Calculations on SnZrSSe₃ (P2₁/m) with HSE06+D3 yield a volumetric mass density of 5.165 g/cc, a mean nearest-neighbour (NN) spacing of 2.630 Å, an a of 6.294 Å, a unit cell dimension b of 3.758 Å, a unit-cell edge length c of 13.02 Å and a lattice parameter β (conventional cell) of 90.79 °.
Calculations on Zr₂MnCu (I4/mmm) with r²SCAN yield a volumetric mass density of 7.527 g/cc and a mean nearest-neighbour (NN) spacing of 2.783 Å.
With r²SCAN, we obtain for TiNiPt₂AlGa (Pmm2) (Pmm2 ordering, 100% unlike pairs) a volumetric mass density of 11.60 g/cc, a mean nearest-neighbour (NN) spacing of 2.575 Å, an a of 3.815 Å, a unit cell dimension b of 3.947 Å and a unit-cell edge length c of 22.57 Å.
Calculations on In₃IrO₆ (R-3) with r²SCAN yield a volumetric mass density of 8.227 g/cc, a mean nearest-neighbour (NN) spacing of 2.094 Å, an a of 9.066 Å, a unit-cell edge length c of 10.77 Å and an In-site bond length averaged over the 6 nearest neighbours of 2.200 Å.